DFT results

According to LDA, a neutral Cu-on-Si antisite (next to 6 Cu and 3 Mg) in MgCuSi [P31m] (27-atom cell) has a mean density of states in a window of roughly ±0.4 eV centred on E_F of 0.349 states/eV per atom.
At the LDA level, Co₃NiMn₄ [No. 229] shows a magnetic moment of 2.1 μ_B/atom.
At the r2SCAN level, Bi substituting for As in a sheet of Ni5AsTe2 (1 in 4) (remark: doubtful: the cells may differ in a second way, such as a distortion that only some of them made, so their differences needn't come from the stated change) shows a lattice parameter a of 3.949 Å, a vertical height h between the lowest and highest atoms of 6.006 Å and a mean dopant-site bond length (CN = 12) of 2.742 Å.
At the SevenNet-l3i5 (machine-learned potential) level, In substituting for Zn in Hg2Zn2SeTe3 [P-4m2] (1 in 8) shows an energy of substitution of 0.3 eV.
According to HSE06, Cu on the Mg site (site 2 of 2) in MgHgS₂ [No. 8] (1 in every 8 substituted) has an energy of substitution of 3.2 eV.
At the HISS level, a neutral Ge vacancy (site 4 of 5) in SnGe₅ [No. 186] (cell size N_atoms = 48) (remark: doubtful: the moment doesn't fit the electron count, so bands are partly filled on this k-mesh) shows a theoretical gap between the highest occupied and lowest unoccupied levels of 0.000 eV, a total magnetic moment per cell of 1.5 μB and a largest local spin magnetic moment μ_spin of 0.249 μB.
At the PBEsol level, a (101̄0)-oriented YNi₂CuGa₄ surface [No. 166] (3.5 Å thin film) (remark: doubtful: the cells may differ in a second way, such as a distortion that only some of them made, so their differences needn't come from the stated change) shows a work function of 4.2 eV.
At the rVV10 level, a free-standing 2D crystal of AsS₂ [No. 5] (N = 2 layers) shows a cleavage energy E_cl of 0.4 J m⁻².
According to GFN1-xTB (tight binding), SnGe₂Si₁₃ [No. 8] has a theoretical gap between the highest occupied and lowest unoccupied levels of 0.070 eV.
At the PBEsol level, Ti₄Ga₂Sn₃Ge₃ [No. 8] shows a mean atomic volume of 17 Å³/atom.
According to AM05, a neutral Ir-on-In antisite in IrZnIn2 [P63/mmc] (32-atom cell, from the pure elements) (remark: doubtful: it includes the strain energy of another functional's geometry) has a formation energy of 0.6 eV.
At the r2SCAN level, B2 TiCo [No. 221] shows a total magnetic moment per cell of 14 μB and a largest local spin magnetic moment μ_spin of 1.389 μB.
According to r²SCAN+rVV10, MnPtPd2 [P4/mmm] has a mean density of states in a window of roughly ±0.4 eV centred on E_F of 0.759 states/eV per atom, a spin polarization ratio near the Fermi energy of -9.68 % and a largest local spin magnetic moment μ_spin of 4.214 μB.
At the LDA level, V₁₂GeAs₃ [No. 202] shows a theoretical E_g of 0.0 eV.
At the PBEsol level, Mn₂IrCo₂NiGa₂ [No. 115] shows a mean atomic volume of 12 Å³/atom.
At the r²SCAN+rVV10 level, Pb on the Mg site in Mg₂TiSn [No. 123] (1 in every 16 substituted) shows a mean density of states in a window of roughly ±0.4 eV centred on E_F of 0.616 states/eV per atom.
At the r²SCAN+D3(BJ)-ATM level, Lu substituting for La in La3ZnAlS7 [P63] (1 in 12) (remark: doubtful: it includes the strain energy of another functional's geometry) shows an energy of substitution of 1.1 eV.
At the r2SCAN level, Sn substituting for In in PdCu4In [F-43m] (1 in 4) shows an energy of substitution of 0.3 eV.
According to SOGGA11, Si on the Al site in CuAl₂O₄ [No. 141] (1 in every 8 substituted) (remark: doubtful: it includes the strain energy of another functional's geometry) has an energy of substitution of -0.2 eV.
According to HSE03, a (112̄0)-oriented MgPb₂S₂Se surface [No. 156] (10.1 Å thin film) has a theoretical E_g of 1.3 eV.
At the r²SCAN+rVV10 level, Ge on the Sb site in BaRh₂Sb [No. 166] (1 in every 8 substituted) shows an energy of substitution of 0.3 eV.
At the rVV10 level, Li on the Pt site (next to 3 Pt and 3 Te) in Pt₂Te₃ [No. 12] (1 in every 12 substituted) shows an energy of substitution of 0.4 eV.
According to r2SCAN, P on the Ge site in Mg₈SiGe₃ [No. 221] (1 in every 6 substituted) has a lattice parameter a of 6.319 Å, a mean dopant-site bond length (CN = 8) of 2.771 Å and a change in cell volume per atom of -1.328 %.
According to BEEF-vdW, a (100)-oriented YRhBi₂ surface [No. 129] (11.3 Å thin film) has a theoretical E_g of 0.0 eV.